DFT results

amorphous InGaZnO4 with 6.9 OH per nm², Cl atom (bonded to Hf; accepting an H bond from O; Cl-Hf 2.43 Å) of intact adsorbed HfCl4, coverage 0.86 per nm²; HSE06 ΔSCF on r2SCAN+rVV10 geometries (remark: not checked against measurements; one small patch, and a learned potential made the glass; the surface is metastable, as it has a lower form; a bond of the surface opens); core-level Cl 2p3/2 binding-energy shift (relative to Cl bonded to Hf in gaseous HfCl4) -3.71 eV